According to rev-vdW-DF2, Me-amd adsorbed on Ru(10-15) precovered with 23.6 B per nm² (1.69 nm² cell, Me-amd: N,N'-dimethylacetamidinate) (remark: the search may have missed a lower arrangement of the layer) has a shortest bond from adsorbate N to surface B of 1.51 Å, a longest C-N bond length within the adsorbate of 1.46 Å and a C-C bond length within the adsorbate of 1.50 Å.